Computed values

SevenNet-l3i5 (machine-learned potential) gives ordered MgS0.5Te0.5 in Cm a volume of 28.4 Å³ per atom.
DFT-PBEsol gives the (110) surface of cubic ZnS (3.8-Å-thick slab) a surface energy γ of 0.43 J m-2.